According to WC, the HfSiC2(11-20) surface (R3m) (9.9-Å-thick slab) has a CBM depth below vacuum of 2.75 eV. According to HSE06@PBE, the ordered AlP0.5As0.5(11-20) surface (P3m1) (15.7-Å-thick slab) has a CBM depth below vacuum of 3.57 eV.